Calculated properties

formula & system & functional & remark & a_iso (119Sn, atom with the most spin, q = 0) [MHz] \\
\hline
Sn_Ga point defect close to the interface of amorphous Al2O3 on amorphous InGa3Zn2O8 & distance to interface 1 = 0.7 Å, in a-InGa3Zn2O8, O coordination number 4 & HSE06 & one site in one model; this method missed its lab check & -12841.5 \\